Simulation summary

Task: estimate the HSE06 result for Ba$_2$Zr$_7$O$_{16}$ [R$\bar{3}$, no. 148].
Answer: formation energy from the elements -3.50 eV/atom

Q: What does r2SCAN give for Y$_2$Zn$_5$Al$_3$ [Ibam, no. 72]?
A: The formation energy from the elements is -0.41 eV/atom.

Q: What does HSE06 give for dolomite-type MgSn(BO$_3$)$_2$?
A: The formation energy from the elements is -2.38 eV/atom.

Q: What does r2SCAN give for La$_3$Mg$_4$In$_4$ [Immm, no. 71]?
A: The formation energy from the elements is -0.52 eV/atom.

Q: What does r2SCAN0 give for Ba$_{15}$CuHf$_{16}$O$_{48}$ [I4mm, no. 107]?
A: The formation energy from the elements is -3.62 eV/atom.

Q: What does r2SCAN give for Sr7Pb3N2 [I4/mmm]?
A: The formation energy from the elements is -0.69 eV/atom.

Task: estimate the r2SCAN+rVV10 result for Sc$_3$CuO [R$\bar{3}$c, no. 167].
Answer: formation energy from the elements -1.50 eV/atom

Q: What does r2SCAN give for RbBaAg$_2$Te$_4$ [I4mm, no. 107]?
A: The formation energy from the elements is -0.87 eV/atom.

Task: estimate the r2SCAN result for Y$_{16}$Si$_{12}$S [P1, no. 1] (no spin).
Answer: formation energy from the elements -0.83 eV/atom

Q: What does r2SCAN give for paratellurite (TeO$_2$) (no spin)?
A: The formation energy from the elements is -1.06 eV/atom.
In the lab, TeO2 (P41212) shows a formation enthalpy of -1.11 eV/atom (298 K).

Task: estimate the BEEF-vdW result for Re$_2$RhPt$_8$ [C2/m, no. 12].
Answer: formation energy from the elements -0.09 eV/atom

Q: What does r2SCAN give for Ru$_{63}$Ir [Fmm2, no. 42]?
A: The formation energy from the elements is 0.00 eV/atom.

Task: estimate the r2SCAN result for Li$_2$PbO$_3$ [C2/c, no. 15].
Answer: formation energy from the elements -1.57 eV/atom

Task: estimate the r2SCAN+rVV10 result for In$_{24}$RuSi$_{11}$S$_{36}$ [P1, no. 1].
Answer: formation energy from the elements -0.55 eV/atom

Q: What does r2SCAN give for Ca$_2$TiIrO$_6$ [P2$_1$/c, no. 14]?
A: The formation energy from the elements is -2.66 eV/atom.

Q: What does HSE06 give for SrAg$_2$SnS$_4$ [I222, no. 23]?
A: The formation energy from the elements is -0.83 eV/atom.